{"formula": "Cs2SiSe3", "sg": "C2/m", "xc": "r2SCAN+rVV10", "E_f [eV/atom]": -1.19}
{"formula": "NpNi2BN", "sg": "Cmcm", "xc": "DFT-r2SCAN", "E_f [eV/atom]": -0.84}
{"formula": "Ba3Ca2LaSi3", "sg": "Pmmn", "xc": "DFT-PBE", "E_f [eV/atom]": -0.41}
{"formula": "La2Ru2Al", "sg": "C2/c", "xc": "DFT-r2SCAN", "E_f [eV/atom]": -0.43}
{"formula": "Ru2Ga2Al", "sg": "I4/mmm", "xc": "DFT-r2SCAN", "E_f [eV/atom]": -0.49}
{"formula": "AcCoO3", "sg": "Pm-3m", "xc": "r2SCAN+U", "E_f [eV/atom]": -2.54}
{"formula": "PrNi4In", "sg": "F-43m", "xc": "DFT-r2SCAN", "E_f [eV/atom]": -0.27}
{"formula": "Be2SiS4", "sg": "I-4", "xc": "DFT-r2SCAN", "E_f [eV/atom]": -0.97}
{"formula": "ZrIr2Si2", "sg": "I4/mmm", "xc": "DFT-r2SCAN", "E_f [eV/atom]": -1.00}
{"formula": "W5Al2C4", "sg": "R3m", "xc": "DFT-r2SCAN", "E_f [eV/atom]": -0.08}
{"formula": "Li2PtSb", "sg": "F-43m", "xc": "DFT-r2SCAN", "E_f [eV/atom]": -0.73}
{"formula": "Li2TeO4", "sg": "P2/c", "xc": "DFT-r2SCAN", "E_f [eV/atom]": -1.62}